Simulation summary

Compound & Symmetry & System & Method & Remark & Result \\
\hline
GeS & R3m & (11-20) surface, 3.8 Å film & RPBE & doubtful: it includes the strain energy of another functional's geometry & γ$_{surf}$ -0.1 J/m2 \\
Ni2B & I4/mcm & (100) surface, 9.9 Å film & PBEsol & doubtful: it includes the strain energy of another functional's geometry & γ$_{surf}$ 3.2 J/m2 \\
CaN2 & - & (100) film, about 9 Å thick & LDA & - & electronic DOS in a window of about ±0.2 eV centered on the Fermi energy 0.550 states/eV per atom \\
MgCd$_{2}$ZnO$_{4}$ & Pm & neutral v$_{\mathrm{Cd}}$ center (site 2 of 2), cell size N$_{atoms}$ = 32 & r²SCAN & - & net spin magnetization integrated over the cell 1.999 μ_B; highest spin moment of any atom 0.286 μ_B \\